{"formula": "TiZr2N2", "sg": "C2/m, monoclinic", "xc": "r2SCAN meta-GGA", "lattice parameter a [Å]": 10.16, "unit-cell parameter b [Å]": 4.682, "lattice parameter c [Å]": 6.214, "theoretical density [g/cc]": 6.358, "mean NN distance [Å]": 2.117, "β (conventional cell) [degrees]": 114.2}
{"formula": "Ga6PAs5", "sg": "P31m, trigonal", "xc": "r2SCAN meta-GGA", "lattice parameter a [Å]": 6.872, "lattice parameter c [Å]": 6.543}
{"formula": "PdCoTi2Ge2", "sg": "Amm2, orthorhombic", "case": "Ir_Co (next to 4 Ge, 2 Pd and 6 Ti), 1/6 substitution", "xc": "r2SCAN meta-GGA", "lattice parameter a [Å]": 7.431, "unit-cell parameter b [Å]": 11.13, "lattice parameter c [Å]": 6.440, "⟨d⟩ from the doped site to its 12 NNs [Å]": 2.777, "volumetric strain based on volume per atom [%]": 0.774}
{"formula": "TcRb2Br2I4", "sg": "C2/m, monoclinic", "xc": "r2SCAN meta-GGA", "lattice parameter a [Å]": 13.08, "unit-cell parameter b [Å]": 7.976, "lattice parameter c [Å]": 8.146, "theoretical density [g/cc]": 4.636, "mean NN distance [Å]": 2.837, "β (conventional cell) [degrees]": 127.9}
{"formula": "OsGe", "sg": "P213", "xc": "HSE06 hybrid DFT", "lattice parameter a [Å]": 4.887, "theoretical density [g/cc]": 14.96, "mean NN distance [Å]": 2.431, "mean Ge–neighbor distance (4 nearest neighbors) [Å]": 2.464}
{"formula": "La2SeF2Cl2", "sg": "R-3m, rhombohedral", "xc": "r2SCAN+D3(BJ)", "lattice parameter a [Å]": 4.193, "lattice parameter c [Å]": 31.16}
{"formula": "Ti2MoGa2", "sg": "P4/mbm", "xc": "r2SCAN meta-GGA", "lattice parameter a [Å]": 6.769, "lattice parameter c [Å]": 3.416}
{"formula": "TiVO3", "sg": "R-3", "case": "F substituting for O, 1 in 24", "xc": "r2SCAN meta-GGA", "lattice parameter a [Å]": 5.067, "lattice parameter c [Å]": 14.04, "⟨d⟩ from the doped site to its 4 NNs [Å]": 2.160, "volumetric strain based on volume per atom [%]": 0.785}
{"formula": "21R-SiC", "case": "Na_Si (site 6 of 7), 14.3% Na doping", "xc": "r2SCAN meta-GGA", "lattice parameter a [Å]": 3.081, "lattice parameter c [Å]": 57.68}
{"formula": "La2Y4Sn3O2", "sg": "I4/mmm", "xc": "r2SCAN meta-GGA", "lattice parameter a [Å]": 4.700, "lattice parameter c [Å]": 25.70}
{"formula": "CoCaF4", "sg": "I41/a, tetragonal", "xc": "HSE06 hybrid DFT", "lattice parameter a [Å]": 5.300, "lattice parameter c [Å]": 11.03, "theoretical density [g/cc]": 3.753, "mean NN distance [Å]": 2.020, "shortest interatomic distance [Å]": 1.956}
{"formula": "Nb6CP2", "sg": "C2/m, monoclinic", "case": "Ti_Nb (14-fold site), 1/18 substitution", "xc": "r2SCAN meta-GGA", "lattice parameter a [Å]": 10.42, "unit-cell parameter b [Å]": 3.344, "lattice parameter c [Å]": 7.822, "⟨dNN⟩ at the dopant site [Å]": 2.148, "volumetric strain based on volume per atom [%]": -0.315}